zinc-blende carborundum, C–H defect pair (C_{Si}–H_{i}), 3C polytype, charge 0, C3v symmetry, local vibrational mode: the 4th highest of 5, mostly of atoms other than the defect's H and C, in a phonon gap by r²SCAN → mode kinetic energy fraction on the largest contributor of the 3 C neighbors 1.58 Å from the defect's C 0.28, 2nd largest fractional contribution to the kinetic energy of the mode among the 3 carbon atoms 1.58 Å from the defect's carbon atom 0.26, mode kinetic energy fraction on the 3rd largest contributor of the 3 C neighbours 1.58 Å from the defect's C 0.24
wurtzite GaN (space group P63mc), As on N's site next to P on N's site, charge +1, C1 symmetry, local vibrational mode: the 2nd highest of 3, in a phonon gap by r²SCAN → proportion of the vibrational mode's kinetic energy localised on the phosphorus of the defect 0.76, mode KE fraction on one Ga at 2.22 Å from defect P (higher of 2 values) 0.15, lower of the kinetic energy distribution (KED) fractions for the 2 gallium atoms 2.22 Å from the defect's phosphorus 0.05, angle of the mode eigenvector to the crystallographic c axis at the defect's phosphorus atom 55 deg